Calculations on wurtzite ZnS (P63mc) (-1% biaxial strain in the (10-10) plane) with DFT (PBEsol) yield an E_strained − E_unstrained of 1.856 meV/atom and a mean in-plane stress (negative in compression) of -1.408 GPa.
With DFT (PBEsol), we obtain for Nb8Ni3Ru (C2/m) (-2% biaxial strain in the (001) plane) a volume per atom of 15.1 Å3/atom.